First-principles data

r²SCAN+rVV10 run on isolated Co adatom on Mo(110) whose top layer contains Pb at a fraction of 1/4 (remark: the adatom is metastable, as it's lower once it enters or rearranges the surface; the added element's arrangement is assumed) finished: place-exchange energy with a surface atom = -1.295 eV